ordered LiAlSe₀.₅S₁.₅ (space group P1), P1-ordered, unlike-pair fraction 58% by SG4 => hole effective mass mh* harmonically averaged over directions 0.910 m₀
cubic potassium hexabromotellurate, under uniaxial strain of -1% in the [001] direction by DFT-PBEsol => strain energy per atom 0.132 meV per atom, uniaxial stress (tension positive) -0.128 GPa
Hf₆Co₄Cu₅Au (space group Amm2), under an applied pressure of 16 GPa by DFT (LDA) => DOS within ~0.4 eV of EF 0.685 states/eV per atom
Cs₃Cl₂Br (space group P-6m2), under uniaxial strain of +0.8% in the [0001] direction by DFT-PBEsol (remark: doubtful) => hole effective mass mh* harmonically averaged over directions 3.943 m₀
BaBi₂HfO₆ (space group R3) by DFT-PBEsol => V/N 16.0 Å³/atom
AgCu₂Cl₄ (space group P-42m) by GFN1-xTB (tight binding) (remark: without LO-TO splitting) => top zone-centre optical mode 262 cm⁻¹
InGa₄N₃Bi₂ (space group R3m) by DFT-PBEsol => formation energy -0.06 eV per atom
C₁₀H₆Se₂ (space group P-1), at the lattice parameters of C₁₀H₆S₂ by rVV10 => average electron effective mass 1.30 m₀